First-principles data

| formula | symmetry | case | measured | functional | remark | result |
|---|---|---|---|---|---|---|
| Ti$_{4}$AgAl$_{3}$ | Pmmm, no. 47 | - | - | PBEsol | without LO-TO splitting | top zone-centre optical mode 319 cm-1 |
| 3R-silver indium oxide | - | +2.4% uniaxial strain along [1-100] | unstrained AgInO2 (α, delafossite, R-3m): band gap 1.9 eV | GW (G0W0@r2SCAN) | - | calculated energy gap 1.70 eV |